Simulation summary

Within r2SCAN, Pd2Ag3Au4 (C2/m) is found to have a mean Bader charge (Pd) of -0.04 e, a mean Bader charge (Ag) of 0.23 e and a mean Bader charge (Au) of -0.16 e. ScZr2TiO (P4/mmm) was studied in r2SCAN, where its elastic constant (C11) equals 202 GPa, its elastic constant (C12) equals 86.6 GPa, its elastic constant (C13) equals 83.0 GPa, its elastic constant (C33) equals 185 GPa, its elastic constant (C44) equals 82.3 GPa and its elastic constant (C66) equals 86.6 GPa. MnFe3P4 (Pm) was studied in r2SCAN, where its largest spin moment within a sphere equals 1.99 μB. Within r2SCAN+U, NiNbO4 (C2/m) is found to have a plasma frequency of 1.06 eV, a rms Fermi velocity of 1.58 ×10⁵ m/s, a resistivity times mean free path of 73.5 ×10⁻¹⁶ Ω m², a lowest plasma frequency of 0.53 eV, a highest plasma frequency of 1.31 eV and a resistivity times mean free path along best axis of 52.5 ×10⁻¹⁶ Ω m². MnRh6Pt (P4/mmm) was studied in r2SCAN (remark: metallic, and in good metals electrons carry most of the heat), where its bulk over shear modulus equals 1.91, its longitudinal sound speed equals 5.71 km/s, its transverse sound speed equals 3.17 km/s, its mean sound speed equals 3.54 km/s, its Debye temperature equals 437 K and its minimum lattice thermal conductivity equals 1.2 W/(m K). Within r2SCAN, Sr2Cu3ZnAs4 (P-4m2) is found to have a field gradient Vzz (Sr) of 1.52 ×10²¹ V/m², a field gradient's asymmetry (Sr) of 0.61, a quadrupole coupling size (Sr) of 11.2 MHz, a highest NQR line (Sr) of 1.81 MHz, a field gradient Vzz (Zn) of -0.40 ×10²¹ V/m² and a field gradient's asymmetry (Zn) of 0.00. ZnCoO3 (C2/c) was studied in r2SCAN+U, where its mean electron effective mass equals 8.70 m_e. Tl2AsCl5 (I4mm) was studied in r2SCAN+rVV10, where its calculated least direct gap equals 3.50 eV and its calculated band gap with spin-orbit coupling equals 3.21 eV. Within r2SCAN, Dy3NiGaS7 (P63) is found to have an electron mass (in the ab plane) of 6.4 m_e and an electron mass (along c) of 4.8 m_e. Within r2SCAN, W2Ni8Pt (C2/m) is found to have a states at the Fermi level of 0.74 per eV per atom. BaSrZrNbO6 (F-43m) was studied in r2SCAN, where its plasma frequency equals 3.46 eV, its rms Fermi velocity equals 5.29 ×10⁵ m/s and its resistivity times mean free path equals 21.8 ×10⁻¹⁶ Ω m². Within r2SCAN+rVV10, CaGaI3 (C2/m) is found to have a calculated least direct gap of 3.25 eV and a calculated band gap with spin-orbit coupling of 3.09 eV. La7Pt5 (C2/m) was studied in r2SCAN, where its electrons per atom (filled shells, La 5d) equals 2.0, its band centre from the Fermi level (filled shells, La 5d) equals -2.44 eV, its electrons per atom (filled shells, La 4f) equals 0.2, its band centre from the Fermi level (filled shells, La 4f) equals -2.57 eV, its electrons per atom (filled shells, Pt 5d) equals 8.9 and its band centre from the Fermi level (filled shells, Pt 5d) equals -3.70 eV. Within r2SCAN+SOC, Cs6AuI2Br3 (C2/m) is found to have a valence spin splitting of 0.00 meV, a valence spin splitting coefficient α of 0.00 eV Å, a conduction spin splitting of 0.00 meV and a conduction spin splitting coefficient α of 0.00 eV Å. Within r2SCAN, AgRuO4 (P-1) is found to have a net magnetic moment of 0.00 μB/atom. Tl2BaSn2S4 (C2/m) was studied in r2SCAN+rVV10 shifted to the HSE06 gap, where its calculated onset above band gap equals 0.02 eV, its onset of direct absorption at 10 per μm equals 1.58 eV, its direct absorption at 589 nm equals 12 per μm and its efficiency of an ideal solar cell 0.5 μm thick by direct absorption equals 26.9 %. Within r2SCAN+U+rVV10, Co(OH)2 (C2/m) is found to have a formation energy of -1.15 eV/atom. When Co(OH)2 (hexagonal, P-3m1) is measured, the formation enthalpy is -548.9 kJ/mol (298 K). Within r2SCAN, CaRhIrGa2 (P4/nmm) is found to have a permittivity at 633 nm (ε1) of -6.9 and a permittivity at 633 nm (ε2) of 24. Within r2SCAN, HfNiCu4 (F-43m) is found to have a wavelength (dip in reflectance) of 460 nm and a reflectance (dip in reflectance) of 37 %. In2ZrBr2Cl4 (C2/m) was studied in r2SCAN+rVV10, where its electron mass (at 3° from the normal to the bc plane) equals 1.4 m_e, its electron mass (along b) equals 2.7 m_e and its electron mass (at 3° from c) equals 3.0 m_e. Cu4Au4In (I4/m) was studied in r2SCAN, where its interband ε2 (0.5 eV) equals 117, its interband ε2 (0.75 eV) equals 61, its interband ε2 (1 eV) equals 31, its interband ε2 (1.25 eV) equals 20, its interband ε2 (1.5 eV) equals 9.4 and its interband ε2 (2 eV) equals 7.3. NaMgSbCl6 (P-31c) was studied in r2SCAN+rVV10, where its calculated least direct gap with spin-orbit coupling equals 3.66 eV. Ir3Zn (I4/mmm) was studied in r2SCAN, where its reflectance (450 nm) equals 64 %, its reflectance (550 nm) equals 66 %, its reflectance (633 nm) equals 67 % and its reflectance (650 nm) equals 67 %. Within r2SCAN+rVV10, Ba2ScPd3Sb4 (P-4m2) is found to have a states at the Fermi level of 0.34 per eV per atom.